Simulation summary

formula  system  functional  remark  quadrupole coupling C_Q of ¹⁷O [MHz]
amorphous InGaZnO4  O atom (bonded to 1 In, 1 Ga and 2 Zn; 2.90 Å from the defect) (the lower in coupling of 2 such) at interstitial H (charge -1; as H on metal; nearest metals Zn at 1.7 Å, Zn at 1.7 Å, Zn at 2.6 Å, Zn at 2.8 Å and Zn at 3.3 Å)  LAK on r2SCAN geometries  such values missed their lab check; a learned potential made the glass; usually not the lowest form at this charge; includes a lasting rearrangement of the glass  -2.29